First-principles data

compound & theory & Si-O distance to the leaving ligand in the reactant [Å] & total Wiberg-Mayer bond order to the leaving ligand & relaxed force constant of the bond that breaks [N/m] & Bader charge on the leaving ligand in the reactant [e] & electronic dissociation energy to unrelaxed fragments [kJ/mol] \\
\hline
gas-phase reaction Si(NMe2)3(OPh) → Si(NMe2)3 + OPh & PBE0-D3(BJ) & 1.666 & 0.68 & 388 & -0.84 & 463 \\